Simulation summary

Calculations on a (100) slab of tetragonal rubidium silver gold hydride (Rb2AgAuH6) [I4/mmm] (11.7 Å thick film) with HSE06 yield a calculated minimum vertical band gap of 3.700 eV.
Calculations on a (001) slab of orthorhombic intermetallic Ce2Ni2Sn [Immm] (7.7 Å thick film) with PBEsol+SOC yield a work function Φ of 2.4 eV.
With PBEsol, we obtain for a neutral missing As atom (v_As) in tetragonal ordered GaP0.5As0.5 [P-4m2] (simulation box of 32 atoms) (remark: doubtful) a total spin magnetic moment of the cell of 0.246 Bohr magnetons and a maximum atom-resolved spin moment of 0.024 Bohr magnetons.
Calculations on a (001) slab of orthorhombic barium lead fluoride (Ba2PbF6) [Immm] (12.8 Å thick film) with HISS yield a CBM depth below vacuum of 0.4 eV.
Calculations on a (001) slab of orthorhombic calcium palladium arsenide (CaPdAs2) [Cmcm] (4.6 Å thick film) with r2SCAN yield a surface formation energy of 0.5 J m-2.
With HSE06, we obtain for a (100) slab of tetragonal intermetallic Ta8Rh [I4/mmm] (9.7 Å thick film) a N(E) within ~0.2 eV of E_F of 0.676 states/eV per atom.
Calculations on hexagonal scandium ruthenium selenide (Sc6RuSe2) [P-62m] with WC yield a calculated energy gap of 0.0 eV.
With MN12-SX, we obtain for tetragonal intermetallic Pt8Al21 [I41/a] a N(E) within ~0.4 eV of E_F of 0.165 states/eV per atom.